Simulation summary

| formula | symmetry | case | method | remark | result |
|---|---|---|---|---|---|
| titanium dioxide | - | (001) film, ~9 Å thick, outermost O replaced by Se | DFT-PBEsol | - | electron affinity 5.03 eV |
| NiFe | - | (110) film, about 9 Å thick ({100} on the underlying cubic axes), with Mn for the outermost Fe | DFT-PBE | - | total magnetic moment per atom 1.93 Bohr magnetons per atom |
| Pt4Te5S3 | - | sheet | DFT-PBE | doubtful | electron affinity 4.12 eV |
| NbP | I41md | - | WC | doubtful: it includes the strain energy of another functional's geometry | E$_{form}$ -1.10 eV atom⁻¹ |
| Fe$_3$CoNi$_2$ | C2/m | - | DFT-PBE | - | total magnetic moment per atom 1.76 Bohr magnetons per atom |
| half-Heusler HfNiSi | - | - | PET-OMat-S (machine-learned potential) | - | E$_{form}$ -0.81 eV atom⁻¹ |
| Hf3TiO8 | Fmm2 | Ta substituting for Hf (4-fold site), 1 in 6 | DFT-PBE | - | net spin magnetisation per cell 1 μB; maximum site-projected spin moment 0.360 μB |
| Sb$_4$SeTe$_5$ | P2/m | arsenic substituting for selenium, site fraction 1/4 | PBE+D3(BJ) | doubtful | substitution energy E$_{sub}$ 0.80 eV |